DFT results

Mn2Ga2S5 (space group P-3m1) / r2SCAN+rVV10 / calculated E_g (1L): 0.93 eV / calculated lowest single-layer direct bandgap: 1.16 eV
monoclinic InTeI (space group P2_1/c) / HSE06 / calculated E_g (1L): 2.81 eV
rhombohedral Mn3SrBr8 (space group R-3m) / HSE06 / calculated E_g (1L): 4.48 eV
tetragonal RuSrGe (space group P4/nmm) / r2SCAN+rVV10 / calculated E_g (1L): 0.00 eV
trigonal MoFeCl6 (space group P-31c) / HSE06 / calculated E_g (1L): 1.87 eV
triclinic CmBr4 (space group P-1) / r2SCAN+rVV10 / calculated E_g (1L): 2.53 eV / calculated lowest single-layer direct bandgap: 2.55 eV / calculated monolayer bandgap with SOC: 2.44 eV
C10H8CdN6S2 (space group Cmce) / HSE06 / calculated E_g (1L): 3.08 eV
monoclinic SnTeSe (space group C2/m) / HSE06 / calculated E_g (1L): 0.38 eV
monoclinic RePbO4F (space group C2/m) / HSE06 / calculated E_g (1L): 5.30 eV
MgC2S2O6F6 (space group R-3) / r2SCAN+rVV10 / calculated E_g (1L): 7.73 eV / calculated lowest single-layer direct bandgap: 7.91 eV
monoclinic MgAg3Cl8 (space group C2/m) / r2SCAN+rVV10 / calculated E_g (1L): 0.00 eV
CrIrBr6 (space group C2) / HSE06 / calculated E_g (1L): 2.67 eV
GeSb (space group P-3m1) / r2SCAN+rVV10 / calculated E_g (1L): 0.79 eV / calculated lowest single-layer direct bandgap: 1.52 eV / calculated monolayer bandgap with SOC: 0.58 eV
ZnC4N6 (space group Pnma) / HSE06 / calculated E_g (1L): 6.27 eV
rhombohedral MoTe2 (space group R3m) / HSE06 / calculated E_g (1L): 1.51 eV
monoclinic YYbCl6 (space group C2) / HSE06 / calculated E_g (1L): 3.85 eV
Au3F8 (space group P21/c) / HSE06 / calculated E_g (1L): 2.79 eV
AgTa2F12 (space group P-1) / r2SCAN+rVV10 / calculated E_g (1L): 1.32 eV / calculated smallest monolayer direct gap within a single spin channel: 1.33 eV / calculated monolayer bandgap with SOC: 1.31 eV
rhombohedral Ac2PbI2 (space group R-3m) / HSE06 / calculated E_g (1L): 0.78 eV
triclinic CuAsO2 (space group P-1) / r2SCAN+rVV10 / calculated E_g (1L): 2.19 eV / calculated lowest single-layer direct bandgap: 2.35 eV
monoclinic As2O3 (space group P2_1), layer: kind 2 of 2 / HSE06 / calculated E_g (1L): 5.20 eV
triclinic PdTeI2 (space group P-1) / HSE06 / calculated E_g (1L): 1.07 eV
triclinic Sn2SeS3 (space group P-1) / HSE06 / calculated E_g (1L): 2.04 eV
triclinic KS2F9 (space group P-1) / HSE06 / calculated E_g (1L): 5.44 eV